Computed values

With LC-ωPBE-D3(BJ)/SMD//B3LYP-D4, we obtain for the aqueous cleavage of the Si-O bond of SiF3-OZr(OH)3 (a cluster model of a silicate of Zr) by HF with H3O⁺ (3 further explicit waters, etchant at 1 mol/L, its parts already together, associative path) (remark: this method missed its lab check; includes the metal's uptake of water; the metal may hold too few waters; forms with a further bridge, which can be much lower, were left out) a ΔG(INT3, adduct) vs. separated reactants at 25 °C of -71.9 kJ/mol, a free-energy change at 25 °C on going from the separated reactants to the fourth transition state (in which Si–O breaks and H is transferred) of -39.6 kJ/mol and a product-complex free energy at 25 °C, referenced to the free reactants of -63.7 kJ/mol. With r2SCAN on HSE06 geometries, we obtain for the Ca_Al-Li_Al associate in AlN (charge -2, spin 1/2, about Cs symmetry, nucleus: Al with 4 N at 1.88 to 1.91 Å, 3.21 Å from the atom with the most spin) an e²qQ/h of ²⁷Al of 2.44 MHz and a net unpaired spin inside the atomic Voronoi polyhedron of -0.001 electrons. Calculations on Hf on Si's site near the interface of HfO2 on Si(001) (2.7 Å into the Si from interface 2, the lower (001) face of Si against HfO2, at a site bonded to 4 Si) with TASK (remark: one site in one model; one charge is only metastable; not converged with the cell's size) yield a thermodynamic transition level ε(+1/0) relative to the Si valence band maximum of -0.34 eV and a thermodynamic transition level ε(0/-1) relative to the Si valence band maximum of 1.15 eV. With HISS, we obtain for Ti_Mg in MgO (net spin 1 μB at charge +1 and 2 μB at charge 0) a total mass-weighted distortion ΔQ (+1/0) of 1.16 amu^½ Å and a largest atom displacement on changing charge state, +1/0 of 0.13 angstrom. Calculations on the band of the antisymmetric C-H stretch of CH3 bonded to Al (2 modes per cell) at the reacting site before the step O-AlMe(OiPr)* + H2O → O-Al(OH)(OiPr)* + CH4 (earlier: AlMe2(OiPr) monomer binds at O-H and loses Me as CH4) on a-InGaZnO₄ surface at a coverage of 6.9 OH/nm² (1.2 nm² cell) with r2SCAN+rVV10 (remark: such values missed their lab check in r2SCAN+rVV10; one small patch, and a learned potential made the glass) yield a harmonic band position averaged over modes with intensities as weights of 3083 cm⁻¹, an anharmonic frequency (Morse estimate) of 2955 cm⁻¹ and a harmonic wavenumber with deuterium substituted for hydrogen of 2278 cm⁻¹. Calculations on an O vacancy with added 2 H near the interface of amorphous HfO2 on amorphous SiO2 (1.5 Å into the amorphous SiO2 from interface 1) with TASK (remark: one site in one model; the passivant doesn't stay bonded at the defect; includes a wider rearrangement of the stack; an unsure charge correction; its depth differs with its charge; the same calculation in HSE06 missed its lab check) yield a (+4/+2) charge transition level above the VBM of amorphous HfO₂ of 1.68 eV. Calculations on an O atom (bonded to 4 Zn; 3.62 Å from the defect) at an O vacancy holding two H (charge 0; as two H on metals; the missing O was bonded to 4 Zn; nearest metals Zn at 1.9 Å, Zn at 1.9 Å, Zn at 2.3 Å, Zn at 2.4 Å and Zn at 3.1 Å) in amorphous In-Zn oxide (In:Zn = 1:5) with HSE06 on r2SCAN geometries (remark: such values missed their lab check; a learned potential made the glass; the sign means little, as η is near 1) yield a ¹⁷O QCC (C_Q) of 1.42 MHz. With r2SCAN on HSE06 geometries, we obtain for B on Si's site next to B on Si's site in Si2N2O (Cmc21) (charge -1, spin 1/2, about C1 symmetry, nucleus: N with 2 B at 1.68 to 1.69 Å and 1 Si at 1.79 Å, with the most spin) (remark: in a test radical the isotropic part was over 25% off the all-electron value) an isotropic part of the nitrogen-14 hyperfine tensor of 58.4 MHz and a ¹⁴N anisotropic hyperfine constant b (A∥ = a + 2b) of 39.6 MHz. Calculations on P_Al in cubic Ga₇AlAs₈ (F-43m, no. 216) (an ordered alloy) with G0W0 from r2SCAN + r2SCAN relaxation energies (remark: spin-orbit coupling matters here, and is left out; not converged with the cell's size; not checked against measurements) yield a transition level ε(+2/+1) measured from the VBM of 0.74 eV and a transition level ε(+1/0) measured from the VBM of 1.05 eV. Calculations on a Cl atom (in ClF, which has no bond to the surface; bonded to F) of reacted ClF3 (split into ClF (with no bond to the surface), CH3F (with CH3 from the slab, with no bond to the surface) and F (on Si)) on CH₃–Si(111) with 100% coverage of the atop sites (coverage 0.87 per nm²) with PBEsol ΔSCF on r2SCAN+rVV10 geometries (remark: other products may be lower; less sure, as electrons probably drifted into a level that the hole pulls down; a charge-transfer final state, so the main line may lie higher) yield a Cl 2p3/2 core ionization energy (relative to the vacuum level of the surface with no adsorbate, calibrated using one experimental peak) of 203.50 eV. With r2SCAN on HSE06 geometries, we obtain for the Al_Ga-Mn_Ga associate in GaN (charge 0, spin 2, about Cs symmetry, nucleus: Al with 4 N at 1.87 to 1.90 Å, part of the defect, 3.2 Å from the atom with the most spin) (remark: the isotropic part lacks core polarization) a ²⁷Al isotropic hyperfine coupling constant of 3.23 MHz and a b(²⁷Al) = (A∥ − A_iso)/2 of 0.57 MHz. With DD-r2SCAN, we obtain for Mo_Ge in Ge (in its lowest form at each charge) a relaxation volume in charge state 0 of 5.1 Å^3, a biaxial strain coefficient of the formation energy, (001) plane, tensile strain positive, charge state q = 0 of -31 meV/% and a slope of defect formation energy vs. axial tensile strain, uniaxial stress in the [110] direction, q = 0 of -15 meV/%. With TASK on r2SCAN geometries, we obtain for In₂O₃ (space group Ia-3) with 6.25% of the In atoms replaced by Ce (1.9×10²¹ cm⁻³) (periodic array of neutral dopants, site beside 6 O, at the undoped r2SCAN lattice, site symmetry 2, no spin-orbit coupling) (remark: not checked against measurements; another form is close in energy, and other methods may prefer it; dopant states pin the Fermi level, so the carrier count is an estimate) a supercell magnetic moment per dopant atom of 0.70 μB, a μ(Ce) of 0.68 μB and a magnetic moment on the atoms neighboring Ce of -0.05 μB. With ωB97M-V//ωB97X-D3(BJ), we obtain for the gas-phase protolysis SiH3N(CH3)2 + CH3C(O)OH → SiH3OC(CH3)(O) + HN(CH3)2 (remark: this method missed its lab check on activation energies) an activation enthalpy at 298 K relative to the separated reactants on the singlet surface of -26.4 kJ/mol. Calculations on a freestanding 1.24 nm thick membrane with (111) surface orientation, made of cubic Cu (Fm-3m, no. 225) (6 atomic layers, with 9 Cl atoms/nm² adsorbed in an ordered layer on the top face) with PBEsol on rescaled r2SCAN geometries (remark: this method missed its lab check on elements' work functions) yield a WF (avg. of top and bottom faces) of 5.05 eV. Calculations on an O atom (neighbours Ga at 1.89 Å (which has 4 O), Ga at 1.92 Å (5 O), Ga at 2.07 Å (4 O); 2.68 Å from the defect) at an O vacancy with one H 3.3 Å away (charge 0; as H on metal; the missing O was bonded to 3 Ga; the metals nearest to the vacant site are Ga at 1.4 Å, Ga at 1.8 Å, Ga at 2.2 Å, Ga at 3.2 Å and Ga at 3.6 Å) in a-In-Ga-O (cation ratio In:Ga = 1:5) with LAK on r2SCAN geometries (remark: not checked against measurements; a learned potential made the glass; this form is never the stable one in HSE06) yield a Fermi contact coupling A_iso of ¹⁷O of -82.0 MHz, a smallest-magnitude principal value of the ¹⁷O hyperfine tensor of -71.0 MHz, an intermediate-magnitude ¹⁷O A-tensor principal component of -71.0 MHz and a largest-magnitude ¹⁷O A-tensor principal component of -103 MHz.